Simulation summary

DFT (LDA) run on SnO, 2D sheet, +1% biaxial strain in its plane finished: lowest optical phonon at the zone centre (negative if imaginary) = 96.43 cm⁻¹
DFT (LDA) run on cubic BaTiO3 [Pm-3m], at 4 GPa finished: lowest optical phonon at the zone centre (negative if imaginary) = -91.49 cm⁻¹
DFT (PBE) run on VSi [Cmmm] finished: lowest optical phonon at the zone centre (negative if imaginary) = -74.46 cm⁻¹
MACE-MPA-0 (machine-learned potential) run on PbGeSi10 [Cm] finished: lowest optical phonon at the zone centre (negative if imaginary) = 54.11 cm⁻¹